Relaxed structures from a DFT study of an As dangling bond (backed by two Ga and one In) near the interface of Al2O3 on In0.5Ga0.5As(110)

They can include metastable forms and reference structures, such as a clean host or a free molecule. Learned potentials proposed many of the starting structures, and made any amorphous part.

A reaction's end (Al60As54Ga30H4In24O90, charge +1, net moment 1 μB), relaxed in r2SCAN:
262
Lattice="11.849 0 0 0 12.4576 0 0.4713 -0.3127 30.4117" pbc="T T T"
As 1.634 4.13 0.134
As 1.61 8.191 0.177
As 7.364 8.318 0.192
As 1.637 12.404 0.315
As 7.841 4.136 0.448
As 7.563 12.306 0.378
Ga 3.097 6.172 0.496
Ga 8.974 1.784 0.747
Ga 8.875 6.49 0.67
Ga 2.705 10.246 0.825
Ga 8.833 10.206 0.758
Ga 2.723 2.096 0.852
In 5.637 12.373 2.039
In 0.195 4.11 2.336
In 0.247 8.212 2.418
In 6.142 4.15 2.469
In 6.075 8.183 2.455
In 0.178 12.329 2.503
As 10.491 1.99 2.65
As 4.446 2.116 2.608
As 4.445 6.137 2.593
As 10.428 6.186 2.563
As 4.392 10.207 2.621
As 10.431 10.247 2.624
H 7.179 12.342 3.509
As 1.698 4.064 4.555
As 7.67 4.052 4.626
Ga 9.042 6.132 4.637
As 1.746 8.178 4.595
As 7.643 8.188 4.595
As 1.726 12.351 4.64
Ga 3.058 1.99 4.687
Ga 9.119 2.049 4.707
Ga 3.125 6.105 4.653
Ga 9.115 10.175 4.69
Ga 3.062 10.276 4.715
As 7.863 12.343 4.872
As 4.436 1.978 6.749
In 0.153 4.044 6.676
In 6.078 4.029 6.716
As 4.456 6.083 6.734
As 10.378 6.096 6.724
In 0.157 8.145 6.671
In 6.066 8.151 6.692
As 4.459 10.227 6.747
In 0.137 12.33 6.716
As 10.417 1.965 6.8
As 10.423 10.226 6.759
In 5.988 12.34 6.755
Ga 3.058 1.938 8.821
Ga 9.011 1.928 8.849
As 1.698 4.008 8.799
As 7.651 3.995 8.821
Ga 3.084 6.07 8.787
Ga 9.018 6.073 8.802
As 1.723 8.144 8.768
As 7.652 8.145 8.786
Ga 3.077 10.225 8.805
Ga 9.005 10.227 8.779
As 1.716 12.306 8.808
As 7.64 12.311 8.806
As 4.463 6.035 10.827
In 11.953 8.133 10.828
As 10.347 10.218 10.844
As 4.417 1.905 10.899
In 6.04 3.954 10.891
In 11.954 3.968 10.893
As 10.357 6.047 10.894
In 6.044 8.115 10.856
As 4.465 10.198 10.852
In 6.019 12.305 10.877
In 11.966 12.287 10.886
As 10.344 1.894 10.959
Ga 8.889 10.226 12.836
Ga 3.114 6.021 12.871
Ga 8.945 6.011 12.939
As 1.744 8.095 12.871
Ga 3.125 10.166 12.918
As 1.762 12.239 12.944
Ga 3.089 1.891 12.997
Ga 8.943 1.879 13.031
As 1.728 3.959 12.966
As 7.572 3.952 13.028
As 7.603 8.1 12.959
As 7.532 12.293 13.021
In 11.838 8.081 14.798
As 10.291 10.157 14.801
In 11.91 12.191 14.916
As 4.384 6.029 14.985
As 10.335 5.961 14.975
As 4.439 10.134 15.031
As 4.417 1.904 15.148
As 10.454 1.861 15.057
In 12.027 3.964 15.078
In 6.029 8.058 15.063
In 6.019 3.951 15.166
In 6.015 12.257 15.22
Ga 2.588 6.329 16.656
Ga 2.724 9.925 16.788
Ga 8.989 10.051 16.865
Ga 2.812 1.97 17.033
As 1.673 12.222 16.984
As 7.942 3.705 17.069
Ga 9.036 5.92 17.076
As 1.064 8.159 17.086
As 7.921 12.278 17.084
As 7.589 7.953 17.206
As 1.514 4.171 17.328
Ga 9.724 1.791 17.435
O 3.575 6.696 18.248
H 3.488 9.515 18.203
O 10.375 10.039 18.26
H 7.197 3.808 18.383
O 10.892 2.903 18.509
O 3.417 1.504 18.906
O 9.983 5.58 18.879
O 10.459 0.577 18.977
O 4.992 4.157 19.117
Al 11.392 4.531 19.178
Al 11.016 11.419 19.16
Al 2.136 0.189 19.327
Al 3.834 5.414 19.406
Al 3.877 8.041 19.376
Al 7.078 8.526 19.636
O 5.281 9.152 19.562
O 8.086 9.968 19.641
Al 9.783 9.178 19.718
O 0.8 11.254 19.771
O 8.803 7.746 19.884
Al 11.194 1.898 20.008
Al 4.028 2.781 19.979
O 6.306 11.704 19.983
O 2.803 4.197 20.222
O 3.249 11.313 20.189
O 1.123 1.423 20.278
Al 9.005 6.107 20.27
O 2.294 8.414 20.288
Al 4.932 10.708 20.35
O 5.949 2.384 20.413
Al 6.253 4.106 20.378
O 0.686 5.739 20.388
O 4.561 6.691 20.422
O 7.355 5.474 20.51
Al 1.92 10.149 20.52
O 11.319 8.622 20.636
O 10.1 10.832 20.729
Al 6.337 0.766 20.781
O 10.944 3.662 20.786
Al 8.148 11.271 20.761
Al 0.804 7.453 20.866
O 8.076 0.606 21.091
O 6.748 8.027 21.401
Al 1.678 4.683 21.5
Al 5.911 6.437 21.566
O 10.673 1.228 21.679
O 3.558 2.215 21.656
Al 1.871 1.854 21.813
O 5.416 4.619 21.865
O 9.83 5.999 21.882
Al 11.214 10.023 21.951
O 5.248 0.462 22.068
O 1.22 10.019 22.136
O 5.021 10.267 22.101
Al 9.022 1.477 22.25
Al 10.202 4.272 22.276
O 7.777 10.565 22.377
O 1.152 3.273 22.527
O 8.743 3.208 22.619
Al 6.485 9.321 22.559
O 2.639 5.519 22.706
O 0.58 7.128 22.683
O 1.417 0.56 22.956
Al 4.819 2.026 22.997
Al 10.644 7.213 23.01
Al 11.471 0.479 23.071
O 5.19 6.686 23.146
O 10.432 8.942 23.136
Al 4.341 5.106 23.333
O 11.048 11.294 23.282
Al 4.765 11.669 23.257
O 8.95 0.496 23.72
O 11.138 4.459 23.74
Al 1.973 9.714 23.704
O 2.9 8.238 23.823
O 6.454 2.023 23.884
Al 1.972 6.683 23.916
O 4.275 3.481 24.023
Al 7.971 11.446 23.953
O 4.076 0.79 24.133
Al 7.59 3.364 24.128
O 3.211 10.943 24.116
O 6.147 8.809 24.185
O 6.275 11.762 24.191
Al 0.464 3.06 24.32
O 11.177 1.625 24.367
Al 4.536 7.719 24.402
Al 2.344 0.628 24.483
O 10.144 6.796 24.639
Al 10.721 10.076 24.574
O 6.895 4.813 24.658
O 3.616 6.083 24.906
O 0.701 9.718 24.89
O 8.864 10.306 24.934
O 2.062 2.301 24.956
Al 6.038 0.729 25.296
Al 9.49 1.332 25.266
Al 11.244 5.407 25.285
O 8.816 2.984 25.357
O 0.919 6.466 25.396
Al 3.69 2.868 25.568
O 12.096 3.908 25.876
Al 6.562 8.574 25.904
O 2.042 -0.15 26.021
O 7.749 0.531 25.983
Al 3.306 11.067 25.953
O 7.532 7.075 26.069
O 4.827 8.236 26.122
Al 9.282 7.103 26.176
O 5.005 1.869 26.316
Al 6.853 5.378 26.297
O 10.778 10.348 26.339
O 4.912 11.495 26.27
Al 3.784 5.673 26.645
O 2.988 4.052 26.74
O 10.206 5.715 26.776
O 2.511 9.753 26.811
Al 0.647 9.988 26.759
Al 8.991 10.157 26.769
O 10.115 1.52 26.894
O 7.137 9.892 26.92
O 5.374 5.505 27.088
Al 8.996 3.119 27.167
Al 1.183 6.884 27.156
Al 1.319 3.728 27.28
O 9.445 8.436 27.311
O 2.903 7.024 27.435
O 7.743 4.386 27.495
Al 3.74 8.625 27.509
O 12.141 8.336 27.603
Al 5.737 10.798 27.672
Al 1.738 0.383 27.786
Al 7.908 0.385 27.791
O 0.928 2.033 27.833
O 0.498 11.506 27.944
O 9.122 11.539 27.912
O 0.746 5.338 27.966
Al 4.932 1.302 28.068
O 6.218 -0.031 28.216
O 3.362 0.643 28.241
Al 11.073 1.92 28.3
O 8.031 2.06 28.258
O 10.401 3.578 28.354
Al 10.858 5.276 28.371
O 4.728 9.646 28.481
Al 10.654 8.324 28.659
Al 10.731 11.532 28.788
Al 6.953 3.381 28.86
O 5.416 2.654 29.016
O 10.504 6.665 29.377
O 10.705 0.736 29.534
O 10.567 9.884 29.52
H 4.643 5.865 29.766

A reaction's end (Al60As54Ga30H4In24O90, charge +1, net moment 1 μB), relaxed in r2SCAN:
262
Lattice="11.849 0 0 0 12.4576 0 0.4713 -0.3127 30.4117" pbc="T T T"
As 1.691 4.108 0.15
As 1.673 8.245 0.188
As 7.242 8.159 0.16
Ga 8.445 10.226 0.34
As 1.673 12.43 0.319
As 7.425 12.394 0.402
As 7.842 4.104 0.462
Ga 3.116 6.177 0.504
Ga 9.029 1.738 0.716
Ga 8.888 6.441 0.662
Ga 2.819 2.085 0.89
Ga 2.783 10.304 0.857
H 9.687 10.349 1.785
In 0.212 4.101 2.328
In 0.333 8.154 2.424
In 6.127 4.133 2.496
In 6.021 8.2 2.501
In 0.289 12.425 2.549
As 4.523 2.045 2.649
As 4.439 6.127 2.61
As 10.438 6.192 2.559
In 6.032 12.366 2.605
As 10.482 1.991 2.656
As 4.456 10.292 2.65
As 10.668 10.27 2.978
As 1.694 4.061 4.565
As 7.68 4.059 4.628
Ga 9.047 6.14 4.649
As 1.768 8.182 4.631
As 7.65 8.201 4.593
Ga 3.117 2.025 4.705
Ga 9.038 1.982 4.693
Ga 3.125 6.095 4.675
Ga 3.11 10.273 4.722
As 1.791 12.375 4.695
As 7.661 12.364 4.671
Ga 8.99 10.276 4.804
In 0.129 4.027 6.671
In 6.091 4.035 6.725
As 4.464 6.085 6.746
As 10.38 6.102 6.733
In 0.133 8.168 6.678
In 6.063 8.163 6.695
In 0.134 12.347 6.725
In 6.049 12.352 6.745
As 4.464 1.98 6.78
As 10.38 1.954 6.774
As 4.48 10.252 6.77
As 10.397 10.256 6.803
Ga 3.06 1.949 8.826
As 1.685 4.01 8.793
As 7.66 4.002 8.832
Ga 3.07 6.075 8.783
Ga 9.016 6.083 8.811
As 1.714 8.158 8.768
As 7.652 8.154 8.791
Ga 3.078 10.235 8.809
Ga 9.001 10.241 8.825
As 1.716 12.316 8.816
As 7.64 12.319 8.837
Ga 9.013 1.928 8.851
As 4.452 6.041 10.825
In 11.955 8.138 10.835
As 4.412 1.915 10.909
In 6.036 3.962 10.891
In 11.953 3.974 10.895
As 10.358 6.055 10.901
In 6.036 8.118 10.854
As 4.46 10.204 10.861
As 10.351 10.222 10.875
In 6.009 12.313 10.89
In 11.966 12.295 10.893
As 10.345 1.901 10.963
Ga 3.111 6.024 12.872
Ga 8.941 6.016 12.94
As 1.743 8.1 12.879
Ga 3.123 10.17 12.926
Ga 8.881 10.23 12.851
Ga 3.085 1.897 13.003
Ga 8.939 1.885 13.031
As 1.725 3.964 12.969
As 7.567 3.958 13.031
As 7.596 8.103 12.961
As 1.762 12.244 12.952
As 7.527 12.299 13.031
In 11.833 8.084 14.802
As 10.287 10.16 14.812
In 11.903 12.195 14.915
As 4.379 6.031 14.987
As 10.331 5.964 14.976
As 4.437 10.138 15.04
As 10.45 1.866 15.056
In 12.023 3.967 15.078
In 6.024 8.06 15.064
As 4.414 1.908 15.153
In 6.014 3.956 15.169
In 6.012 12.262 15.229
Ga 2.584 6.331 16.656
Ga 2.719 9.924 16.791
Ga 8.984 10.053 16.87
Ga 2.808 1.969 17.032
As 1.666 12.221 16.985
As 7.939 3.707 17.07
Ga 9.033 5.92 17.073
As 1.059 8.159 17.091
As 7.915 12.28 17.096
As 7.585 7.952 17.207
As 1.511 4.172 17.329
Ga 9.716 1.788 17.43
O 3.574 6.697 18.246
H 3.482 9.513 18.208
O 10.375 10.035 18.262
H 7.202 3.812 18.39
O 10.886 2.901 18.505
O 3.418 1.501 18.904
O 9.983 5.579 18.876
O 10.46 0.574 18.975
O 4.99 4.156 19.112
Al 11.393 4.528 19.168
Al 11.016 11.417 19.157
Al 2.137 0.187 19.323
Al 3.832 5.414 19.401
Al 3.876 8.041 19.374
Al 7.077 8.523 19.634
O 5.28 9.15 19.564
O 8.084 9.965 19.64
Al 9.781 9.176 19.718
O 0.799 11.252 19.774
O 8.802 7.745 19.887
Al 11.196 1.896 19.999
Al 4.027 2.78 19.973
O 6.304 11.7 19.982
O 2.802 4.195 20.22
O 3.248 11.313 20.192
O 1.124 1.422 20.273
Al 9.005 6.104 20.265
O 2.294 8.414 20.29
Al 4.929 10.705 20.349
O 5.947 2.384 20.411
Al 6.252 4.106 20.371
O 0.687 5.74 20.387
O 4.559 6.689 20.42
O 7.354 5.474 20.509
Al 1.919 10.148 20.519
O 11.315 8.618 20.64
O 10.097 10.831 20.73
Al 6.334 0.765 20.775
O 10.953 3.66 20.781
Al 8.145 11.27 20.756
Al 0.805 7.453 20.863
O 8.074 0.606 21.083
O 6.746 8.026 21.401
Al 1.677 4.681 21.495
Al 5.91 6.435 21.563
O 10.675 1.228 21.671
O 3.558 2.213 21.651
Al 1.872 1.851 21.808
O 5.415 4.617 21.862
O 9.832 5.996 21.877
Al 11.211 10.022 21.949
O 5.247 0.461 22.064
O 1.216 10.017 22.135
O 5.017 10.266 22.102
Al 9.023 1.478 22.237
Al 10.208 4.27 22.267
O 7.775 10.564 22.375
O 1.157 3.27 22.525
O 8.746 3.209 22.611
Al 6.483 9.32 22.558
O 2.636 5.518 22.702
O 0.581 7.13 22.683
O 1.418 0.557 22.95
Al 4.818 2.027 22.987
Al 10.644 7.214 23
Al 11.472 0.478 23.062
O 5.188 6.683 23.144
O 10.43 8.942 23.139
Al 4.338 5.104 23.326
O 11.05 11.295 23.282
Al 4.763 11.67 23.255
O 8.952 0.499 23.706
O 11.142 4.453 23.734
Al 1.967 9.713 23.701
O 2.898 8.239 23.824
O 6.456 2.028 23.872
Al 1.97 6.682 23.913
Al 7.97 11.451 23.944
O 4.273 3.479 24.017
O 4.079 0.791 24.13
Al 7.595 3.367 24.117
O 3.196 10.952 24.111
O 6.144 8.808 24.185
O 6.275 11.766 24.186
Al 0.47 3.055 24.315
O 11.179 1.624 24.36
Al 4.533 7.715 24.399
Al 2.345 0.615 24.479
O 10.142 6.786 24.626
Al 10.722 10.079 24.574
O 6.897 4.811 24.655
O 3.612 6.081 24.902
O 0.696 9.713 24.892
O 8.866 10.315 24.929
O 2.062 2.289 24.954
Al 9.497 1.336 25.249
Al 6.042 0.744 25.274
O 8.822 2.987 25.348
Al 11.247 5.401 25.276
O 0.917 6.462 25.394
Al 3.689 2.86 25.56
O 12.1 3.903 25.872
Al 6.555 8.567 25.902
O 2.028 -0.161 26.019
O 7.752 0.537 25.96
Al 3.296 11.06 25.952
O 7.525 7.068 26.062
O 4.823 8.226 26.122
Al 9.275 7.089 26.156
O 5.01 1.868 26.307
Al 6.849 5.37 26.295
O 10.777 10.351 26.346
O 4.905 11.469 26.257
Al 3.784 5.668 26.64
O 2.99 4.046 26.733
O 10.206 5.71 26.766
O 2.508 9.743 26.812
Al 0.649 9.982 26.756
Al 8.984 10.154 26.756
O 10.113 1.506 26.883
O 7.137 9.883 26.917
O 5.372 5.498 27.087
Al 8.993 3.119 27.158
Al 1.185 6.874 27.153
Al 1.324 3.721 27.276
O 9.441 8.426 27.286
O 2.903 7.016 27.436
O 7.744 4.385 27.494
Al 3.74 8.617 27.512
O 12.141 8.328 27.602
Al 5.731 10.793 27.66
Al 1.74 0.375 27.788
Al 7.901 0.392 27.759
O 0.93 2.026 27.828
O 9.1 11.536 27.91
O 0.746 5.329 27.966
O 0.5 11.49 27.954
Al 4.935 1.298 28.06
O 6.221 -0.034 28.187
O 3.369 0.626 28.218
O 8.032 2.057 28.246
Al 11.074 1.917 28.282
O 10.401 3.57 28.341
Al 10.857 5.266 28.36
O 4.735 9.636 28.479
Al 10.647 8.3 28.628
Al 10.723 11.531 28.757
Al 6.957 3.377 28.864
O 5.419 2.648 29.009
O 10.497 6.657 29.365
O 10.704 0.727 29.514
O 10.485 9.87 29.48
H 4.666 5.882 29.778

A reaction's end (Al60As54Ga30H4In24O90, charge +1, net moment 1 μB), relaxed in r2SCAN:
262
Lattice="11.849 0 0 0 12.4576 0 0.4713 -0.3127 30.4117" pbc="T T T"
Ga 8.599 1.757 0.229
As 1.683 4.092 0.156
As 1.67 8.231 0.199
As 7.375 8.308 0.21
As 1.645 12.405 0.332
As 7.402 12.157 0.384
As 7.789 4.173 0.462
Ga 3.111 6.173 0.509
Ga 8.923 6.527 0.689
Ga 8.867 10.202 0.754
Ga 2.779 2.052 0.904
Ga 2.786 10.284 0.874
H 9.661 1.868 1.825
In 0.266 4.158 2.359
In 0.267 8.236 2.419
In 6.092 4.11 2.53
In 6.053 8.2 2.478
In 0.236 12.279 2.545
As 4.501 2.021 2.643
As 4.448 6.137 2.606
As 10.45 6.192 2.58
As 10.424 10.253 2.643
In 6.045 12.37 2.596
As 4.466 10.285 2.663
As 10.665 2.004 2.989
As 7.672 4.049 4.645
As 1.72 4.058 4.596
As 1.746 8.183 4.608
As 7.642 8.192 4.598
Ga 3.099 1.987 4.702
Ga 3.127 6.113 4.671
Ga 9.037 6.137 4.657
Ga 3.11 10.252 4.727
Ga 9.024 10.256 4.679
As 1.767 12.334 4.682
As 7.662 12.345 4.673
Ga 9.001 1.968 4.841
In 0.129 4.029 6.688
In 6.064 4.027 6.731
As 4.456 6.09 6.749
As 10.377 6.097 6.737
In 0.128 8.17 6.664
In 6.069 8.156 6.701
As 10.379 10.246 6.736
In 0.13 12.319 6.727
In 6.046 12.334 6.744
As 4.453 1.957 6.776
As 4.477 10.236 6.777
As 10.393 1.944 6.861
Ga 3.054 1.934 8.826
As 1.688 4.002 8.805
As 7.647 3.993 8.835
Ga 3.063 6.073 8.785
Ga 9.011 6.072 8.813
As 7.653 8.146 8.795
As 1.703 8.151 8.763
Ga 3.074 10.222 8.812
Ga 9.002 10.233 8.783
As 1.711 12.302 8.819
As 7.637 12.308 8.838
Ga 9.002 1.921 8.903
As 4.448 6.038 10.826
In 11.948 8.132 10.831
As 4.409 1.904 10.908
In 6.027 3.957 10.896
In 11.95 3.967 10.902
As 10.353 6.045 10.903
In 6.036 8.112 10.855
As 4.455 10.193 10.865
As 10.342 10.215 10.85
In 6.005 12.3 10.89
In 11.961 12.283 10.894
As 10.343 1.893 10.996
Ga 8.88 10.224 12.836
Ga 3.107 6.02 12.872
Ga 8.937 6.008 12.941
As 1.736 8.092 12.877
Ga 3.119 10.16 12.927
Ga 3.083 1.888 13.002
Ga 8.931 1.878 13.049
As 1.725 3.957 12.972
As 7.561 3.951 13.037
As 7.595 8.097 12.961
As 1.759 12.236 12.951
As 7.523 12.29 13.032
In 11.829 8.076 14.801
As 10.283 10.152 14.801
In 11.899 12.187 14.912
As 4.375 6.027 14.986
As 10.328 5.956 14.977
As 4.431 10.13 15.042
As 10.448 1.858 15.063
In 12.021 3.96 15.079
In 6.022 8.056 15.063
As 4.411 1.9 15.152
In 6.007 3.951 15.173
In 6.009 12.252 15.229
Ga 2.58 6.33 16.653
Ga 2.712 9.918 16.79
Ga 8.985 10.05 16.863
Ga 2.804 1.962 17.028
As 1.659 12.215 16.986
As 7.936 3.702 17.073
Ga 9.031 5.916 17.073
As 1.052 8.154 17.092
As 7.913 12.273 17.094
As 7.585 7.948 17.205
As 1.512 4.168 17.328
Ga 9.714 1.784 17.432
O 3.572 6.697 18.243
H 3.475 9.506 18.212
O 10.376 10.034 18.257
H 7.208 3.805 18.399
O 10.883 2.901 18.505
O 3.419 1.498 18.901
O 9.982 5.577 18.878
O 10.459 0.573 18.974
O 4.988 4.156 19.107
Al 11.392 4.527 19.166
Al 11.018 11.416 19.152
Al 2.137 0.184 19.322
Al 3.83 5.415 19.397
Al 3.873 8.043 19.368
Al 7.076 8.521 19.629
O 5.279 9.15 19.563
O 8.084 9.964 19.632
Al 9.781 9.175 19.713
O 0.798 11.252 19.775
O 8.803 7.745 19.886
Al 11.198 1.895 19.995
Al 4.025 2.781 19.966
O 6.304 11.699 19.979
O 2.802 4.196 20.218
O 3.248 11.311 20.191
O 1.125 1.422 20.27
Al 9.005 6.105 20.265
O 2.292 8.413 20.291
Al 4.93 10.704 20.349
O 5.947 2.385 20.408
Al 6.252 4.107 20.364
O 0.686 5.742 20.387
O 4.559 6.689 20.415
O 7.354 5.474 20.508
Al 1.918 10.148 20.519
O 11.314 8.619 20.641
O 10.095 10.83 20.726
Al 8.144 11.269 20.747
Al 6.335 0.766 20.768
O 10.957 3.66 20.78
Al 0.803 7.454 20.863
O 8.075 0.605 21.077
O 6.747 8.024 21.397
Al 1.676 4.683 21.492
O 3.56 2.212 21.644
Al 5.908 6.435 21.557
O 10.676 1.226 21.666
Al 1.873 1.852 21.802
O 5.414 4.617 21.857
O 9.832 5.998 21.879
Al 11.208 10.021 21.947
O 5.252 0.462 22.06
O 1.214 10.018 22.135
O 5.02 10.266 22.103
Al 9.025 1.477 22.229
Al 10.212 4.273 22.265
O 7.774 10.561 22.367
O 1.159 3.27 22.522
O 8.751 3.209 22.605
Al 6.482 9.315 22.556
O 2.634 5.521 22.701
O 0.579 7.132 22.684
O 1.423 0.557 22.945
Al 4.82 2.032 22.976
Al 10.643 7.215 23.005
Al 11.478 0.478 23.054
O 5.185 6.687 23.137
O 10.429 8.944 23.142
Al 4.337 5.108 23.32
O 11.046 11.298 23.279
Al 4.77 11.671 23.254
O 8.945 0.502 23.702
O 11.145 4.457 23.733
Al 1.968 9.716 23.701
O 2.897 8.242 23.827
O 6.457 2.038 23.862
Al 1.969 6.684 23.912
Al 7.973 11.446 23.93
O 4.272 3.482 24.009
O 4.087 0.795 24.125
Al 7.599 3.375 24.105
O 3.199 10.957 24.109
O 6.147 8.806 24.185
O 6.282 11.773 24.189
O 11.179 1.627 24.348
Al 0.473 3.058 24.308
Al 4.533 7.716 24.398
Al 2.354 0.613 24.472
O 6.897 4.818 24.64
O 10.143 6.788 24.633
Al 10.723 10.084 24.575
O 2.063 2.289 24.947
O 3.616 6.081 24.9
O 0.699 9.725 24.892
O 8.867 10.325 24.931
Al 9.501 1.35 25.23
Al 6.043 0.763 25.259
O 8.826 3 25.34
Al 11.246 5.401 25.278
O 0.919 6.46 25.395
Al 3.687 2.865 25.55
O 12.1 3.9 25.87
Al 6.555 8.564 25.905
O 2.04 -0.156 26.017
O 7.743 0.586 25.964
Al 3.298 11.055 25.952
O 7.53 7.064 26.068
O 4.823 8.223 26.123
Al 9.281 7.092 26.168
O 5.001 1.868 26.299
Al 6.851 5.367 26.281
O 10.775 10.343 26.347
O 4.905 11.46 26.263
Al 3.79 5.672 26.638
O 2.994 4.049 26.726
O 10.203 5.705 26.772
O 2.504 9.746 26.817
Al 0.645 9.982 26.761
Al 8.984 10.147 26.761
O 10.117 1.527 26.863
O 7.138 9.883 26.914
O 5.379 5.49 27.084
Al 9.006 3.107 27.155
Al 1.187 6.879 27.154
Al 1.331 3.73 27.268
O 9.442 8.427 27.299
O 2.906 7.015 27.434
O 7.73 4.343 27.47
Al 3.738 8.618 27.517
O 12.14 8.328 27.598
Al 7.893 0.383 27.74
Al 5.734 10.788 27.669
Al 1.745 0.375 27.779
O 0.944 2.031 27.821
O 0.486 11.522 27.941
O 9.102 11.544 27.893
Al 4.927 1.29 28.048
O 0.751 5.329 27.963
O 6.221 -0.028 28.181
O 3.368 0.62 28.232
Al 11.092 1.925 28.254
O 8.084 2.033 28.326
O 10.405 3.572 28.342
Al 10.864 5.272 28.367
O 4.737 9.632 28.482
Al 10.651 8.319 28.647
Al 10.711 11.526 28.761
Al 6.944 3.392 28.851
O 5.425 2.642 28.983
O 10.518 6.663 29.372
O 10.634 0.758 29.482
O 10.566 9.884 29.494
H 4.652 5.854 29.773
